Relaxed structures from a DFT study of Br on Sb's site in Al8SbAs7 (F-43m)

They can include metastable forms and reference structures, such as a clean host or a free molecule. Learned potentials proposed many of the starting structures, and made any amorphous part.

A periodic cell (Al32As28BrSb3, charge +2), relaxed in r2SCAN:
64
Lattice="0 11.485 0 -11.485 0 0 0 0 11.485" pbc="T T T"
As -5.743 0.004 0.005
As -2.854 2.858 0.04
As 0.001 5.746 0.004
Sb -5.738 5.753 0.001
As -8.631 8.635 0.04
Br -0.02 11.469 0.02
Al -4.334 1.432 1.437
Al -1.43 4.337 1.439
Al -10.058 7.154 1.437
Al -7.152 10.059 1.439
Al -7.239 4.251 1.506
Al -4.244 7.246 1.514
Al -9.901 1.589 1.575
Al -1.573 9.916 1.578
As -2.86 0.035 2.865
As -5.734 2.879 2.874
As -0.032 2.859 2.863
As -2.869 5.742 2.879
As -8.61 5.755 2.874
As -11.454 8.629 2.866
As -5.747 8.621 2.881
As -8.631 11.458 2.863
Al -7.24 1.507 4.243
Al -9.983 4.25 4.243
Al -1.432 1.432 4.34
Al -4.312 4.317 4.32
Al -7.171 7.177 4.321
Al -1.504 7.244 4.255
Al -4.245 9.985 4.256
Al -10.057 10.058 4.34
Sb -5.741 0.009 5.749
As -8.606 2.884 5.744
As -2.867 2.879 5.742
Sb -11.48 5.748 5.749
As -5.739 5.75 5.745
As -8.61 8.623 5.742
As -11.484 0.006 5.75
As -2.872 8.617 5.757
Al -10.048 1.442 7.147
Al -4.237 1.508 7.247
Al -1.5 4.248 7.248
Al -7.166 4.323 7.174
Al -4.315 7.174 7.179
Al -9.982 7.251 7.246
Al -7.241 9.99 7.248
Al -1.431 10.058 7.158
As -8.621 0.049 8.627
As -11.44 2.868 8.628
As -5.737 2.886 8.614
As -8.604 5.752 8.614
As -2.868 5.754 8.617
As -5.736 8.621 8.617
As -0.03 8.632 8.634
As -2.857 11.458 8.634
Al -1.567 1.583 9.91
Al -9.905 9.922 9.91
Al -4.235 4.249 9.992
Al -7.241 7.255 9.992
Al -7.14 1.442 10.054
Al -10.046 4.348 10.054
Al -1.431 7.155 10.061
Al -4.334 10.058 10.061
As -8.619 2.87 11.447
As -2.859 8.629 11.459

A periodic cell (Al32As28BrSb3), relaxed in r2SCAN:
64
Lattice="0 11.485 0 -11.485 0 0 0 0 11.485" pbc="T T T"
As -5.744 0.003 0
As -2.854 2.857 0.003
As -0.002 5.746 0
As -8.632 8.635 0.004
Sb -5.824 5.667 0.089
Al -4.303 1.43 1.434
Al -1.453 4.327 1.433
Al -10.059 7.186 1.434
Al -7.162 10.036 1.434
Al -4.277 7.212 1.496
Al -1.554 9.937 1.523
Al -7.385 4.105 1.612
Al -9.382 2.107 2.101
As -0.095 2.872 2.844
As -11.478 8.642 2.849
As -8.617 11.395 2.844
As -2.847 0.013 2.85
As -5.67 2.86 2.879
As -8.629 5.819 2.879
As -2.87 5.755 2.869
As -5.734 8.618 2.87
Al -7.32 1.567 4.157
Al -9.922 4.169 4.157
Al -1.438 1.447 4.317
Al -4.289 4.308 4.314
Al -7.182 7.2 4.315
Al -1.49 7.234 4.255
Al -4.255 9.999 4.255
Al -10.042 10.051 4.316
As -11.477 0.011 5.735
Sb -5.777 0.05 5.704
Sb -11.438 5.713 5.704
As -5.746 5.743 5.736
As -2.871 8.618 5.747
As -8.601 2.888 5.788
As -2.865 2.872 5.752
As -8.618 8.624 5.752
Al -10.043 1.447 7.167
Al -4.254 1.496 7.231
Al -7.173 4.316 7.2
Al -1.495 4.264 7.23
Al -9.993 7.235 7.232
Al -4.319 7.171 7.174
Al -7.226 9.993 7.231
Al -1.431 10.059 7.152
As -8.623 0.018 8.62
As -11.472 2.865 8.62
As -5.731 2.875 8.618
As -2.882 5.748 8.622
As -8.614 5.758 8.618
As -5.741 8.608 8.623
As -0.029 8.627 8.62
As -2.863 11.461 8.621
Al -1.55 1.543 9.922
Al -9.945 9.939 9.921
Al -7.163 1.438 10.039
Al -10.052 4.326 10.039
Al -4.273 4.263 10.015
Al -7.227 7.217 10.015
Al -1.44 7.158 10.054
Al -4.33 10.049 10.055
As -8.662 2.827 11.365
Br -0.072 11.416 11.437
As -2.879 8.609 11.463

A periodic cell (Al32As28BrSb3, charge +1, atomic moments summing to 0.2 μB), relaxed in r2SCAN:
64
Lattice="0 11.485 0 -11.485 0 0 0 0 11.485" pbc="T T T"
As -5.742 0.006 0.006
As -2.859 2.865 0.04
Sb -5.743 5.748 0.004
As 0.001 5.747 0.006
As -8.625 8.631 0.041
Br -0.015 11.473 0.02
Al -4.328 1.438 1.444
Al -1.438 4.33 1.444
Al -10.051 7.16 1.444
Al -7.158 10.052 1.444
Al -7.252 4.238 1.512
Al -4.239 7.25 1.514
Al -9.878 1.611 1.604
Al -1.579 9.91 1.585
As -2.859 0.038 2.866
As -5.732 2.877 2.874
As -0.034 2.865 2.866
As -2.869 5.743 2.877
As -8.612 5.757 2.875
As -11.451 8.629 2.866
As -5.746 8.62 2.878
As -8.624 11.454 2.866
Al -7.248 1.508 4.235
Al -9.981 4.241 4.236
Al -1.505 7.247 4.249
Al -4.239 9.983 4.248
Al -1.437 1.438 4.335
Al -4.309 4.312 4.316
Al -7.176 7.181 4.316
Al -10.051 10.052 4.335
As 0.001 0.005 5.749
As -8.604 2.885 5.743
As -2.868 2.877 5.74
As -5.738 5.751 5.745
As -8.612 8.621 5.74
Sb -5.743 0.01 5.75
Sb -11.48 5.745 5.752
As -2.87 8.618 5.753
Al -10.042 1.447 7.152
Al -7.171 4.318 7.179
Al -4.31 7.18 7.184
Al -1.438 10.052 7.165
Al -4.23 1.509 7.256
Al -1.507 4.236 7.26
Al -9.981 7.26 7.255
Al -7.253 9.984 7.259
As -8.618 0.056 8.625
As -11.435 2.871 8.625
As -5.737 2.886 8.612
As -8.604 5.753 8.612
As -2.869 5.757 8.619
As -5.734 8.622 8.619
As -0.034 8.63 8.631
As -2.86 11.454 8.631
Al -1.595 1.607 9.887
Al -9.881 9.895 9.887
Al -7.146 1.447 10.05
Al -4.23 4.243 9.99
Al -10.043 4.343 10.049
Al -7.249 7.261 9.989
Al -1.438 7.161 10.058
Al -4.328 10.052 10.058
As -8.618 2.872 11.441
As -2.859 8.63 11.457

A periodic cell (Al32As28BrSb3, charge +1, atomic moments summing to 0.2 μB), relaxed in r2SCAN:
64
Lattice="0 11.485 0 -11.485 0 0 0 0 11.485" pbc="T T T"
As -5.744 0.005 0
Br -0.038 0.011 0.028
As -2.86 2.865 0.026
As -8.61 8.619 0.045
Al -4.327 1.436 1.436
Al -1.438 4.33 1.435
Al -10.057 7.163 1.438
Al -7.16 10.056 1.442
Al -7.242 4.246 1.503
Al -4.247 7.241 1.504
Al -9.907 1.592 1.583
Al -1.569 9.934 1.565
As -2.863 0.032 2.863
As -5.735 2.873 2.87
As -0.029 2.868 2.86
As -2.87 5.743 2.872
As -8.617 5.752 2.866
As -11.465 8.636 2.854
As -5.746 8.619 2.869
As -8.628 11.467 2.857
Al -7.24 1.501 4.243
Al -9.986 4.248 4.24
Al -1.503 7.242 4.247
Al -4.248 9.983 4.247
Al -1.436 1.437 4.327
Al -4.314 4.314 4.313
Al -7.18 7.179 4.307
Al -10.055 10.054 4.322
As -0.002 0.004 5.744
As -8.609 2.879 5.738
As -2.871 2.874 5.735
Sb -11.479 5.748 5.744
As -5.744 5.751 5.741
As -8.618 8.621 5.727
As -2.871 8.619 5.745
Sb -5.746 11.48 5.746
Al -10.052 1.448 7.152
Al -4.242 1.501 7.239
Al -1.503 4.245 7.242
Al -7.174 4.313 7.174
Al -4.309 7.178 7.178
Al -9.979 7.255 7.245
Al -1.445 10.056 7.16
Al -7.254 9.976 7.253
As -8.612 0.062 8.61
As -11.456 2.863 8.625
As -5.738 2.878 8.609
As -8.61 5.743 8.608
As -2.867 5.752 8.614
As -5.728 8.621 8.617
As -0.047 8.618 8.609
As -2.857 11.468 8.628
Al -9.769 9.774 9.766
Al -1.572 1.578 9.918
Al -4.239 4.248 9.985
Al -10.046 4.33 10.043
Al -7.247 7.254 9.977
Al -7.153 1.448 10.051
Al -1.44 7.161 10.056
Al -4.322 10.054 10.053
As -8.624 2.866 11.453
As -11.483 5.745 11.483
Sb -5.744 5.748 11.479
As -2.857 8.633 11.463

A periodic cell (Al64As56BrSb7, charge +1, atomic moments summing to 0.2 μB), relaxed in r2SCAN:
128
Lattice="-11.485 0 11.485 0 11.485 11.485 -11.485 11.485 0" pbc="T T T"
Br -0.007 0.003 0.004
As -2.859 2.858 0.031
As -8.623 8.622 0.039
As -2.858 0.033 2.858
As -5.741 2.872 2.875
As -0.032 2.859 2.86
As -8.609 5.74 2.876
As -2.871 5.738 2.871
As -11.449 8.626 2.858
As -5.742 8.609 2.873
As -8.624 11.448 2.861
Al -4.307 4.308 4.307
Al -7.174 7.175 4.309
Al -10.053 10.051 4.342
Al -12.92 12.92 4.338
As -8.611 2.871 5.746
As -2.875 2.872 5.741
As -5.741 5.741 5.741
As -14.355 8.614 5.747
As -8.61 8.607 5.743
As -2.872 8.609 5.742
Sb -5.743 11.484 5.74
As -8.616 14.354 5.748
As -11.485 11.485 5.752
Al -7.175 4.309 7.174
Al -9.997 7.239 7.242
Al -4.308 7.176 7.174
Al -12.923 10.049 7.181
Al -7.241 9.996 7.241
Al -10.05 12.923 7.183
Al -15.73 12.974 7.24
Al -12.975 15.728 7.239
As -8.624 0.035 8.623
As -11.455 2.858 8.626
As -5.746 2.871 8.611
As -14.355 5.747 8.614
As -8.612 5.736 8.612
As -2.876 5.741 8.609
As -17.222 8.614 8.614
As -11.491 8.615 8.615
As -5.742 8.607 8.61
As -0.038 8.622 8.622
As -14.355 11.477 8.614
As -8.616 11.49 8.616
As -2.861 11.45 8.624
As -11.479 14.354 8.615
As -5.748 14.354 8.615
As -8.617 17.219 8.616
Al -12.922 7.185 10.046
Al -7.241 7.238 9.997
Al -15.787 10.048 10.045
Al -9.992 9.991 9.991
Al -7.183 12.923 10.049
Al -12.983 12.982 9.987
Al -15.73 15.728 9.994
Al -10.049 15.787 10.049
Al -12.922 18.631 10.049
Al -10.055 4.34 10.054
Al -4.341 10.051 10.052
Al -18.632 12.919 10.052
As -2.858 8.626 11.45
As -8.626 2.858 11.453
As -11.485 5.756 11.485
As -14.354 8.615 11.479
As -8.615 8.615 11.49
As -17.215 11.484 11.485
Sb -11.486 11.488 11.483
As -5.752 11.485 11.485
As -14.354 14.355 11.49
As -8.615 14.353 11.479
Sb -17.223 17.229 11.488
As -11.485 17.219 11.484
Al -12.915 4.34 12.915
Al -10.046 7.185 12.922
Al -7.181 10.048 12.922
Al -18.628 10.053 12.916
Al -15.786 12.924 12.92
Al -4.338 12.919 12.919
Al -12.921 15.789 12.92
Al -10.05 18.631 12.921
Al -15.728 7.239 12.972
Al -12.978 9.991 12.978
Al -9.989 12.98 12.981
Al -18.725 15.731 12.991
Al -7.239 15.729 12.974
Al -15.722 18.733 12.995
Al -21.37 13.085 13.086
Al -13.074 21.384 13.073
As -8.614 5.747 14.355
As -11.478 8.615 14.354
As -5.747 8.614 14.355
As -14.353 11.491 14.353
As -8.614 11.477 14.354
As -17.222 14.355 14.354
As -11.491 14.354 14.353
As -14.354 17.22 14.354
Al -12.971 7.239 15.728
Al -15.727 9.996 15.727
Al -18.727 12.996 15.728
Al -7.239 12.973 15.73
Al -21.462 15.731 15.729
Al -9.995 15.728 15.731
Al -12.996 18.734 15.721
Al -15.723 21.462 15.723
Al -10.045 10.048 15.786
Al -12.921 12.924 15.786
Al -15.797 15.8 15.795
Al -18.659 18.663 15.795
As -8.614 8.614 17.221
As -11.485 11.484 17.214
As -14.355 14.355 17.221
Sb -22.965 17.229 17.231
As -17.229 17.228 17.228
Sb -11.488 17.231 17.223
Sb -17.225 22.962 17.227
Al -12.917 10.053 18.628
Al -10.053 12.918 18.63
Al -15.731 12.995 18.723
Al -12.992 15.733 18.722
Al -18.66 15.798 18.659
Al -21.458 18.733 18.732
Al -15.796 18.663 18.658
Al -18.73 21.462 18.729
Al -13.079 13.077 21.377
Al -21.357 21.358 21.356
Al -15.731 15.732 21.462
Al -18.733 18.734 21.457
Sb -17.231 17.23 22.965

A periodic cell (Al64As56BrSb7, charge +2), relaxed in r2SCAN:
128
Lattice="-11.485 0 11.485 0 11.485 11.485 -11.485 11.485 0" pbc="T T T"
As -2.862 2.862 0.028
Sb -5.743 5.741 0.015
As -8.623 8.623 0.028
As -2.86 0.025 2.86
As -5.734 2.87 2.871
As -0.029 2.862 2.861
As -8.613 5.749 2.871
As -2.874 5.736 2.873
As -11.46 8.624 2.86
As -5.749 8.61 2.874
As -8.622 11.455 2.861
Al -4.312 4.309 4.312
Al -7.174 7.171 4.312
Al -10.06 10.058 4.34
Al -12.911 12.909 4.34
Sb -5.744 0.012 5.742
As -8.613 2.871 5.748
As -2.871 2.87 5.735
Sb -11.472 5.741 5.742
As -5.743 5.74 5.743
Sb -0.015 5.741 5.742
As -8.613 8.612 5.735
As -2.874 8.61 5.748
Sb -5.743 11.471 5.742
As -14.352 8.618 5.751
As -11.486 11.484 5.757
As -8.618 14.353 5.751
Al -7.175 4.309 7.174
Al -9.991 7.242 7.242
Al -4.312 7.171 7.173
Al -7.243 9.99 7.242
Al -12.918 10.052 7.189
Al -10.052 12.917 7.187
Al -15.728 12.977 7.241
Al -12.98 15.726 7.242
As -8.626 0.027 8.626
As -11.459 2.858 8.626
As -5.748 2.871 8.612
As -8.613 5.736 8.612
As -2.871 5.749 8.613
As -14.352 5.752 8.617
As -17.22 8.619 8.618
As -11.487 8.614 8.616
As -5.735 8.612 8.612
As -0.029 8.623 8.622
As -14.355 11.483 8.616
As -8.615 11.486 8.614
As -2.861 11.455 8.622
As -11.483 14.354 8.615
As -5.752 14.352 8.617
As -8.619 17.219 8.618
Al -7.243 7.242 9.99
Al -9.995 9.994 9.994
Al -12.975 12.975 9.995
Al -15.727 15.727 9.99
Al -10.058 4.339 10.056
Al -12.918 7.187 10.052
Al -15.782 10.052 10.053
Al -4.34 10.057 10.059
Al -18.63 12.912 10.057
Al -7.188 12.917 10.052
Al -10.052 15.781 10.052
Al -12.912 18.628 10.059
As -8.626 2.858 11.458
Sb -5.744 5.741 11.47
As -11.484 5.755 11.483
As -14.354 8.615 11.483
As -8.616 8.614 11.486
As -2.86 8.624 11.459
As -17.214 11.486 11.484
Sb -11.486 11.484 11.484
As -5.758 11.484 11.485
Br -0.001 11.485 11.484
As -14.356 14.354 11.487
As -8.615 14.354 11.483
As -11.485 17.211 11.485
Al -12.912 4.342 12.911
Al -10.053 7.187 12.917
Al -18.627 10.057 12.911
Al -7.189 10.052 12.917
Al -15.783 12.917 12.918
Al -4.34 12.909 12.91
Al -12.918 15.781 12.918
Al -10.06 18.629 12.911
Al -15.727 7.242 12.978
Al -12.976 9.995 12.975
Al -9.996 12.974 12.974
Al -18.718 15.737 12.992
Al -7.243 15.726 12.98
Al -15.74 18.715 12.99
Al -21.387 13.068 13.072
Al -13.062 21.393 13.06
As -8.618 5.751 14.352
As -11.483 8.615 14.353
As -5.752 8.618 14.351
As -14.355 11.487 14.354
As -8.617 11.483 14.354
As -17.219 14.352 14.352
As -11.487 14.353 14.355
As -14.352 17.219 14.351
Al -12.978 7.242 15.726
Al -15.728 9.991 15.727
Al -18.716 12.992 15.739
Al -7.242 12.978 15.726
Al -21.463 15.738 15.738
Al -9.99 15.727 15.726
Al -12.992 18.715 15.739
Al -15.739 21.462 15.738
Al -10.053 10.052 15.781
Al -12.919 12.917 15.782
Al -15.798 15.798 15.798
Al -18.658 18.658 15.797
As -8.619 8.618 17.219
As -11.484 11.486 17.213
As -14.353 14.352 17.219
As -17.228 17.228 17.227
Al -12.912 10.057 18.625
Al -10.058 12.912 18.63
Al -15.74 12.992 18.716
Al -12.993 15.737 18.717
Al -18.657 15.799 18.657
Al -21.464 18.715 18.715
Al -15.799 18.657 18.657
Al -18.718 21.463 18.717
Al -13.07 13.065 21.389
Al -21.386 21.381 21.385
Al -15.739 15.739 21.462
Al -18.715 18.715 21.463

A periodic cell (Al64As56BrSb7), relaxed in r2SCAN:
128
Lattice="-11.485 0 11.485 0 11.485 11.485 -11.485 11.485 0" pbc="T T T"
As -2.846 2.851 0.019
As -8.632 8.637 0.016
As -0.098 2.852 2.842
As -11.465 8.64 2.848
As -8.638 11.379 2.84
As -2.845 0.022 2.854
As -5.733 2.874 2.869
As -8.61 5.749 2.871
As -2.874 5.746 2.875
Al -4.303 4.313 4.313
Al -7.17 7.184 4.31
Al -10.042 10.054 4.33
Al -12.91 12.929 4.33
Sb -5.74 0.001 5.741
As -8.612 2.873 5.749
As -2.87 2.875 5.744
Sb -11.485 5.744 5.748
As -5.737 5.75 5.742
As -14.347 8.619 5.744
As -8.609 8.613 5.744
As -2.88 8.612 5.734
As -11.482 11.486 5.75
As -8.61 14.36 5.802
Al -7.167 4.314 7.177
Al -9.98 7.243 7.24
Al -4.305 7.181 7.179
Al -7.218 10.019 7.213
Al -12.911 10.055 7.181
Al -10.045 12.926 7.188
Al -15.727 12.988 7.238
Al -12.952 15.755 7.214
As -8.627 0.021 8.633
As -11.462 2.851 8.634
As -5.737 2.875 8.61
As -8.606 5.745 8.606
As -2.88 5.732 8.608
As -14.348 5.753 8.616
As -17.218 8.618 8.617
As -11.484 8.614 8.613
As -5.751 8.61 8.605
As -0.028 8.617 8.615
As -14.352 11.485 8.611
As -8.613 11.485 8.61
As -2.871 11.457 8.612
As -11.486 14.357 8.611
As -5.741 14.354 8.615
As -8.618 17.231 8.617
Al -10.042 4.335 10.046
Al -7.217 7.215 10.014
Al -9.98 9.99 9.988
Al -4.337 10.044 10.04
Al -7.181 12.917 10.041
Al -12.974 12.984 9.991
Al -15.761 15.756 10.021
Al -10.054 15.79 10.043
Al -12.928 18.633 10.041
Al -12.908 7.181 10.055
Al -15.783 10.056 10.053
Al -18.634 12.927 10.052
As -8.644 2.845 11.372
Br -0.056 11.439 11.428
Sb -17.216 5.745 11.481
As -11.478 5.75 11.487
As -14.351 8.614 11.479
As -8.609 8.615 11.482
As -2.87 8.615 11.455
As -17.214 11.486 11.484
Sb -11.483 11.48 11.483
As -5.747 11.484 11.477
As -14.355 14.358 11.478
As -8.613 14.356 11.475
As -11.488 17.224 11.478
Sb -17.3 17.167 11.557
Al -12.917 4.335 12.924
Al -10.044 7.196 12.92
Al -7.179 10.048 12.912
Al -18.635 10.053 12.922
Al -15.774 12.925 12.918
Al -4.325 12.911 12.91
Al -12.923 15.789 12.911
Al -10.056 18.643 12.91
Al -15.723 7.244 12.984
Al -12.978 9.99 12.985
Al -9.992 12.978 12.973
Al -7.236 15.733 12.97
Al -15.758 18.698 12.963
Al -13.034 21.424 13.003
Al -18.848 15.602 13.09
Al -20.853 13.598 13.592
As -5.742 8.617 14.347
As -14.349 17.232 14.346
As -8.614 5.81 14.357
As -17.221 8.612 14.356
As -11.484 8.615 14.355
As -14.355 11.484 14.353
As -8.614 11.48 14.352
As -17.155 14.356 14.358
As -11.491 14.356 14.352
Al -18.835 13.079 15.612
Al -21.382 15.628 15.624
Al -12.957 7.223 15.747
Al -15.754 10.02 15.748
Al -7.238 12.977 15.728
Al -9.995 15.732 15.73
Al -12.986 18.728 15.718
Al -15.725 21.464 15.717
Al -10.054 10.048 15.786
Al -12.925 12.917 15.784
Al -15.777 15.8 15.792
Al -18.657 18.673 15.794
As -8.618 8.618 17.224
As -11.49 11.482 17.218
Sb -17.283 11.555 17.169
As -14.351 14.353 17.224
Sb -22.908 17.181 17.168
As -17.225 17.227 17.224
Al -12.927 10.046 18.631
Al -10.057 12.911 18.64
Al -15.751 12.974 18.7
Al -12.992 15.718 18.73
Al -18.659 15.799 18.67
Al -21.484 18.705 18.701
Al -15.796 18.657 18.652
Al -18.732 21.462 18.726
Al -13.034 13.009 21.417
Al -21.442 21.421 21.414
Al -15.719 15.72 21.458
Al -18.729 18.729 21.464

A periodic cell (Al32As28BrSb3), relaxed in r2SCAN:
64
Lattice="0 11.485 0 -11.485 0 0 0 0 11.485" pbc="T T T"
As -2.871 2.858 0.024
As -8.626 8.614 0.028
Br -0.031 11.462 0.006
Al -4.328 1.43 1.435
Al -1.454 4.31 1.434
Al -10.057 7.159 1.435
Al -7.176 10.034 1.436
Al -7.272 4.215 1.508
Al -4.25 7.236 1.503
Al -1.597 9.891 1.58
Al -9.837 1.651 1.651
As -2.869 0.021 2.853
As -5.739 2.86 2.862
As -0.048 2.86 2.856
As -8.627 5.748 2.862
As -2.877 5.731 2.862
As -11.467 8.617 2.852
As -5.755 8.609 2.861
As -8.627 11.44 2.856
Al -7.263 1.495 4.22
Al -9.99 4.222 4.219
Al -1.516 7.234 4.236
Al -4.252 9.97 4.235
Al -1.453 1.428 4.314
Al -4.315 4.294 4.299
Al -7.194 7.172 4.298
Al -10.058 10.034 4.313
As -8.617 2.869 5.73
As -2.879 2.861 5.725
As -5.75 5.738 5.734
Sb -0.002 5.733 5.738
As -8.627 8.608 5.724
As -2.879 8.608 5.737
Sb -5.755 11.48 5.739
As -0.007 11.479 5.738
Al -10.049 1.441 7.154
Al -4.239 1.495 7.244
Al -7.191 4.296 7.172
Al -9.989 7.249 7.246
Al -4.314 7.172 7.178
Al -1.455 10.034 7.158
Al -1.521 4.221 7.25
Al -7.269 9.963 7.254
As -8.628 0.04 8.611
As -11.452 2.858 8.614
As -5.747 2.869 8.6
As -8.617 5.738 8.6
As -2.878 5.745 8.611
As -5.739 8.607 8.612
As -0.045 8.616 8.609
As -2.869 11.446 8.612
Al -9.849 9.832 9.833
Al -1.631 1.614 9.857
Al -7.169 1.437 10.032
Al -4.241 4.226 9.976
Al -10.05 4.317 10.031
Al -7.262 7.246 9.975
Al -1.453 7.16 10.041
Al -4.326 10.034 10.041
As -8.626 2.86 11.427
Sb -5.755 5.732 11.482
As -0.009 5.736 11.475
As -2.869 8.617 11.451
As -5.751 11.478 11.476

A periodic cell (Al32As28BrSb3), relaxed in r2SCAN with forces of up to 0.16 eV/Å left:
64
Lattice="0 11.485 0 -11.485 0 0 0 0 11.485" pbc="T T T"
As -2.848 2.87 0.008
Sb -5.736 5.75 0.003
As -8.615 8.637 0.01
Al -4.313 1.457 1.428
Al -1.433 4.319 1.429
Al -10.031 7.174 1.428
Al -7.167 10.055 1.43
Al -7.252 4.235 1.502
Al -4.22 7.267 1.509
Al -9.878 1.611 1.585
Al -1.765 9.723 1.762
As -0.014 2.873 2.849
As -8.615 11.474 2.848
As -2.871 0.072 2.869
As -5.727 2.878 2.857
As -2.855 5.739 2.854
As -8.609 5.76 2.857
As -11.416 8.617 2.868
As -5.748 8.632 2.853
Al -7.238 1.512 4.228
Al -9.975 4.249 4.227
Al -1.509 7.266 4.219
Al -4.22 9.977 4.219
Al -1.431 1.456 4.312
Al -4.294 4.309 4.292
Al -7.179 7.194 4.292
Al -10.031 10.057 4.311
As -11.476 0.012 5.732
As -8.6 2.887 5.733
As -2.859 2.879 5.727
As -5.727 5.761 5.723
Sb -0.003 5.751 5.735
As -8.609 8.628 5.726
As -2.855 8.631 5.746
Sb -5.736 11.483 5.735
Al -10.036 1.452 7.151
Al -4.229 1.511 7.236
Al -1.502 4.237 7.249
Al -7.165 4.322 7.163
Al -4.295 7.193 7.175
Al -9.975 7.258 7.236
Al -7.251 9.984 7.25
Al -1.433 10.056 7.165
As -8.614 0.052 8.612
As -11.438 2.871 8.614
As -5.734 2.886 8.599
As -8.6 5.752 8.598
As -2.859 5.76 8.607
As -5.726 8.628 8.608
As -0.014 8.637 8.613
As -2.847 11.476 8.615
Al -1.57 1.593 9.893
Al -9.877 9.899 9.873
Al -7.153 1.452 10.034
Al -4.229 4.249 9.973
Al -10.036 4.334 10.033
Al -1.43 7.173 10.03
Al -7.237 7.257 9.973
Al -4.313 10.057 10.03
As -8.615 2.873 11.434
As -2.87 8.616 11.414
Br -11.483 0.013 11.473
As -5.734 0.011 11.474
As -11.476 5.753 11.474

A periodic cell (Al64As56BrSb7, charge +1, atomic moments summing to 0.2 μB), relaxed in r2SCAN with forces of up to 0.16 eV/Å left:
128
Lattice="-11.485 0 11.485 0 11.485 11.485 -11.485 11.485 0" pbc="T T T"
Br -0.025 0.02 0.018
As -2.859 2.86 0.028
As -8.611 8.611 0.058
As -2.858 0.033 2.858
As -5.741 2.872 2.873
As -0.03 2.861 2.86
As -8.609 5.741 2.874
As -2.871 5.741 2.871
As -11.454 8.632 2.853
As -5.74 8.609 2.872
As -8.629 11.455 2.854
Al -4.307 4.309 4.307
Al -7.173 7.175 4.308
Al -10.053 10.053 4.337
Al -12.919 12.921 4.337
As -8.61 2.872 5.743
As -2.874 2.873 5.741
As -5.74 5.741 5.74
As -14.353 8.615 5.745
As -8.61 8.61 5.74
As -2.872 8.609 5.74
As -11.484 11.486 5.749
As -8.613 14.354 5.745
Al -7.174 4.309 7.174
Al -9.996 7.238 7.239
Al -4.308 7.175 7.173
Al -7.238 9.998 7.238
Al -12.92 10.05 7.178
Al -10.049 12.924 7.18
Al -15.732 12.972 7.236
Al -12.972 15.732 7.235
As -8.609 0.056 8.609
As -11.46 2.852 8.633
As -5.743 2.873 8.61
As -14.354 5.747 8.612
As -8.613 5.735 8.613
As -2.874 5.741 8.609
As -17.214 8.615 8.612
As -11.489 8.615 8.613
As -5.739 8.61 8.611
As -0.057 8.609 8.61
As -14.354 11.478 8.611
As -8.614 11.491 8.614
As -2.853 11.457 8.629
As -11.478 14.355 8.613
As -5.745 14.354 8.613
As -8.615 17.212 8.614
Al -12.92 7.183 10.047
Al -7.239 7.238 9.995
Al -15.784 10.049 10.044
Al -9.99 9.992 9.99
Al -7.18 12.923 10.048
Al -12.981 12.982 9.984
Al -15.729 15.729 9.991
Al -10.048 15.787 10.047
Al -10.056 4.337 10.055
Al -4.336 10.054 10.052
Al -18.631 12.925 10.053
Al -12.925 18.632 10.052
As -8.632 2.854 11.458
As -11.485 5.753 11.485
As -14.354 8.614 11.477
As -8.613 8.615 11.489
As -2.853 8.632 11.455
As -17.216 11.485 11.482
Sb -11.484 11.487 11.482
As -5.749 11.487 11.483
As -14.353 14.355 11.488
As -8.613 14.355 11.478
Sb -17.223 17.229 11.487
As -11.484 17.22 11.483
Al -12.916 4.34 12.915
Al -10.047 7.183 12.919
Al -18.627 10.057 12.919
Al -7.178 10.05 12.92
Al -15.786 12.922 12.917
Al -4.337 12.921 12.918
Al -12.918 15.789 12.917
Al -10.053 18.632 12.924
Al -15.731 7.236 12.967
Al -12.976 9.989 12.976
Al -9.986 12.98 12.979
Al -18.724 15.73 12.99
Al -7.235 15.732 12.97
Al -15.721 18.734 12.992
Al -21.405 13.06 13.061
Al -13.054 21.414 13.053
As -8.613 5.747 14.353
As -11.477 8.613 14.353
As -5.745 8.615 14.353
As -14.352 11.49 14.351
As -8.611 11.478 14.353
As -17.219 14.354 14.352
As -11.488 14.354 14.353
As -14.351 17.221 14.351
Al -12.967 7.236 15.731
Al -15.727 9.995 15.726
Al -18.725 12.996 15.726
Al -7.235 12.971 15.732
Al -21.463 15.733 15.73
Al -9.992 15.729 15.729
Al -12.993 18.733 15.72
Al -15.724 21.466 15.724
Al -10.044 10.049 15.784
Al -12.917 12.922 15.785
Al -15.795 15.8 15.793
Al -18.656 18.662 15.792
As -8.612 8.614 17.214
Sb -17.225 11.485 17.224
As -11.483 11.485 17.215
As -14.352 14.354 17.219
Sb -22.956 17.231 17.233
As -17.225 17.227 17.225
Sb -11.487 17.229 17.223
Sb -17.228 22.955 17.228
Al -12.919 10.056 18.626
Al -10.054 12.924 18.629
Al -15.727 12.994 18.724
Al -12.99 15.73 18.724
Al -18.657 15.798 18.657
Al -21.45 18.74 18.737
Al -15.793 18.663 18.655
Al -18.736 21.455 18.735
Al -21.229 21.232 21.228
Al -13.051 13.049 21.415
Al -18.739 18.741 21.449
Al -15.731 15.734 21.463
Sb -17.234 17.232 22.955
